RbH2PO4 in P21/c
functional: r2SCAN
calculated band gap: 3.41 eV

ZnTh6Ge2 in I4/mcm
functional: r2SCAN
formation energy: -0.45 eV/atom

KRb2Cs2F5 in P42/m, metal: Ca, role: anode
functional: r2SCAN
mean voltage with Ca down to 0.05 V: 0.61 V
capacity for Ca down to 0.05 V: 235 mAh/g
change of volume with Ca down to 0.05 V: 159 %

AgCuCl4 in P-1
functional: r2SCAN+rVV10
density: 3.81 g/cm³
energy above competing phases: 4 meV/atom
cohesive energy: 2.78 eV/atom

Ba2P7I in P21/m
functional: r2SCAN
formation energy: -0.88 eV/atom

CrBa2F6 in Cmce
functional: r2SCAN+U
density: 5.18 g/cm³
energy above competing phases: 34 meV/atom

rutile MnF2 in P42/mnm, start: HSE06
functional: DFT (HSE06)
band gap of the HSE06 run from which G0W0 starts: 4.77 eV

Tl2Gd5LiN2 in P4/mmm
functional: r2SCAN
shear modulus: 55 GPa
Young's modulus: 134 GPa

ZnWO6Te in P3
functional: r2SCAN
bulk modulus: 53 GPa

CaGeO4H2 in Cc
functional: r2SCAN+rVV10
density: 3.60 g/cm³
energy above competing phases: -1 meV/atom
cohesive energy: 4.82 eV/atom

MgLiRbSe2 in I-4m2
functional: HSEsol
net magnetic moment: 0.00 μB/atom

MgLiNaSi in F-43m
functional: r2SCAN
density: 1.89 g/cm³
energy above competing phases: 43 meV/atom
cohesive energy: 2.40 eV/atom

K2FeF6 in Fm-3m
functional: PBE
density: 2.84 g/cm³
energy above competing phases: -35 meV/atom
cohesive energy: 3.97 eV/atom
states at Fermi level: 1.16 per eV per atom

GaCd3Sb3 in Pnma
functional: r2SCAN+rVV10
net magnetic moment: 0.00 μB/atom

CaCuOF in P4/nmm
functional: r2SCAN
calculated band gap: 0.00 eV

CoFeW2Si2 in Ama2
functional: r2SCAN
net magnetic moment: 0.00 μB/atom

Fe3Sr2O8 in P-1
functional: r2SCAN
density: 4.86 g/cm³
energy above competing phases: 36 meV/atom
cohesive energy: 5.16 eV/atom

ThYN2 in I41/amd
functional: r2SCAN
formation energy: -1.82 eV/atom

Co2NbSi2 in I4/mmm
functional: PBE
volume: 12.9 Å³/atom

Li2MoO4 in R-3
functional: HSE06
calculated band gap: 5.95 eV

SnK2S3 in C2/m
functional: r2SCAN
density: 2.64 g/cm³
energy above competing phases: 5 meV/atom
cohesive energy: 3.40 eV/atom

Bi2Ti2SrO in P4/mmm
functional: r2SCAN
density: 7.37 g/cm³
energy above competing phases: 22 meV/atom
cohesive energy: 4.45 eV/atom
states at Fermi level: 0.19 per eV per atom

Li3AuS2 in P42/mcm
functional: r2SCAN
net magnetic moment: 0.00 μB/atom

La3MgC in Pm-3m
functional: r2SCAN
net magnetic moment: 0.00 μB/atom